First-principles data

With hybrid DFT (HSE06), we obtain for a Si dangling-bond center (•Si≡N3) with its Si replaced by P near the interface between SiO2 and the underlying Si3N4 (2.0 Å into the amorphous Si3N4 from interface 1) (remark: one site in one model; this method missed its lab check) an isotropic P-31 hyperfine coupling of the atom with the most spin (charge state +1) of 1606.3 MHz.
With hybrid DFT (HSE06), we obtain for a Si dangling bond (backed by three C) with P in place of the Si near the interface of SiO2 on the polar faces of 4H-SiC (0.8 Å into the 4H-SiC from interface 1, the Si face, (0001), of 4H-SiC against SiO2) (remark: one site in one model; this method missed its lab check) an isotropic P-31 hyperfine coupling of the atom with the most spin (charge state +1) of 997.7 MHz.
Calculations on a Si dangling bond (backed by three Si, a model of the Pb1 centre) with P in place of the Si near the interface of Si4O5N2 on (001) silicon (1.1 Å into the Si from interface 2) with hybrid DFT (HSE06) (remark: one site in one model; this method missed its lab check) yield an isotropic P-31 hyperfine coupling of the atom with the most spin (charge state +1) of 122.4 MHz.